First-principles data

[r2SCAN] cubic Mo (#229), W_Mo + C_i defect complex, 108-site supercell, pair separation 3.94 Å, 1 common host neighbor, C coordinated by 6 Mo: change in relaxation volume upon pair formation = 0.1 Å3, largest displacement among the host lattice atoms = 0.38 Å, W Bader charge = -0.18 e, shortest W-Mo interatomic distance = 2.61 Å, W off-site displacement = 0.07 Å, C Bader charge = -1.49 e
[r2SCAN] hexagonal Ru (#194), Ti_Ru + H_i defect complex, 96-site supercell, pair separation 4.28 Å, 1 common host neighbor, H coordinated by 6 Ru: change in relaxation volume upon pair formation = -0.1 Å3, largest displacement among the host lattice atoms = 0.04 Å, Ti Bader charge = 1.43 e, shortest Ti-Ru interatomic distance = 2.66 Å, Ti off-site displacement = 0.00 Å, H Bader charge = -0.20 e